First-principles data

compound	case	theory	remark	ΔH_rxn(298 K) [eV]
the reaction 6 Al(CH3)3(g) + 1/2 [ScCl3]2(g) → Al3Sc(s) + 3 AlCl(g) + 18 CH3(g)	-	ωB97M-V with measured sublimation enthalpies and rev-vdW-DF2's formation energy of the solid	this method missed its lab check	35.99
reaction Ir(C2H4)2Cp(g) + AlCl3(g) + 2 H2(g) → IrAl(s) + CpH(g) + 2 C2H4(g) + 3 HCl(g)	-	ωB97M-V with measured sublimation enthalpies and rev-vdW-DF2's formation energy of the solid	this method missed its lab check	1.38
reaction TiBr4(g) + 7/3 Al(CH3)2Cl(g) + 7/2 H2(g) → TiAl(s) + 4/3 AlBr3(g) + 14/3 CH4(g) + 7/3 HCl(g)	-	CCSD(T) with measured sublimation enthalpies and rev-vdW-DF2's formation energy of the solid	-	-0.52
reaction 3 Ir(CH2CHCH2)3(g) + 5 SiH4(g) → Ir3Si5(s) + 9 CH3CHCH2(g) + 11/2 H2(g)	-	ωB97M(2) with measured sublimation enthalpies and rev-vdW-DF2's formation energy of the solid	the same calculation in ωB97M-V missed its lab check	-9.46
reaction Ir(cod)Cp(g) + 1/2 chd(g) → Ir(s) + cod(g) + 1/2 C6H6(g) + CpH(g)	chd: 1,3-cyclohexadiene, cod: 1,5-cyclooctadiene	ωB97M(2) with measured sublimation enthalpies	the same calculation in ωB97M-V missed its lab check	0.89
reaction Ni(PF3)4(g) + SiH3N(CH3)2(g) → NiSi(s) + 4 PF3(g) + CH3NCH2(g) + 2 H2(g)	-	CCSD(T) with measured sublimation enthalpies and rev-vdW-DF2's formation energy of the solid	-	1.93
the reaction RhCp(CO)2(g) + 2 Al(C2H5)3(g) → RhAl(s) + AlCp(g) + 6 C2H4(g) + 2 CO(g) + 3 H2(g)	-	ωB97M(2) with measured sublimation enthalpies and rev-vdW-DF2's formation energy of the solid	the same calculation in ωB97M-V missed its lab check	4.49
MoSi2 deposition via Mo(CO)6(g) + Si2H6(g) → MoSi2(s) + 6 CO(g) + 3 H2(g)	-	ωB97M-V with measured sublimation enthalpies and rev-vdW-DF2's formation energy of the solid	this method missed its lab check	0.25
reaction 2 Ru(chd)(CO)3(g) + 9 SiH2Cl2(g) → Ru2Si3(s) + 2 C6H6(g) + 6 SiHCl3(g) + 6 CO(g) + 8 H2(g)	chd: 1,3-cyclohexadiene	ωB97M(2) with measured sublimation enthalpies and rev-vdW-DF2's formation energy of the solid	the same calculation in ωB97M-V missed its lab check	0.20
Mo(C6H6)2(g) + 3 (CH3)3CNH2(g) → Mo(s) + 3 CH3CN(g) + 9 C2H4(g)	-	ωB97M-V with measured sublimation enthalpies	this method missed its lab check	7.56
reaction RuCl2(CO)3(g) → Ru(s) + Cl2(g) + 3 CO(g)	-	CCSD(T) with measured sublimation enthalpies	-	2.89
reaction 2 Ni(acac)2(g) + SiHCl3(g) + 3 H2(g) → Ni2Si(s) + 4 CH3C(O)CHCCH2(g) + 3 HCl(g) + 4 H2O(g)	acac: acetylacetonate	ωB97M-V with measured sublimation enthalpies and rev-vdW-DF2's formation energy of the solid	this method missed its lab check	6.47